Computed values

| compound | space group | system | method | remark | energy relative to the unstrained cell [meV/atom] | mean in-plane stress, positive in tension [GPa] |
|---|---|---|---|---|---|---|
| orthorhombic AlGaCu | Fmmm | biaxial ε_∥ = +3%, (001) plane | SevenNet-l3i5 (machine-learned potential) | doubtful: it relaxed to a cell whose proportions differ from the given one's by over 8% | 8.027 | 2.563 |
| monoclinic ordered PdGe₀.₅Si₀.₅ | P2₁/m | biaxial ε_∥ = +0.75%, (010) plane | SevenNet-l3i5 (machine-learned potential) | - | 0.451 | 0.615 |